ScIn3O6 in R3, -0.8% biaxial strain in the (0001) plane
functional: MACE-MPA-0 (machine-learned potential)
strain energy Es: 1.543 meV per atom
average in-plane stress (σxx + σyy)/2 (tensile > 0): -2.396 GPa

Mg2AsCl in P3m1, -1.2% biaxial strain in the (0001) plane
functional: MACE-MPA-0+D3(BJ) (machine-learned potential)
cell volume per atom: 22.4 Å^3/atom

lithium orthogermanate in P-1, (001) in-plane biaxial strain of -1%
functional: rigid-ion Morse (force field)
strain energy Es: 0.820 meV per atom
average in-plane stress (σxx + σyy)/2 (tensile > 0): -1.257 GPa

2H-carborundum in P6_3mc, initial structure: wurtzite
functional: GFN1-xTB (tight binding)
total energy with respect to the P63mc structure (form 1): 30.19 meV per atom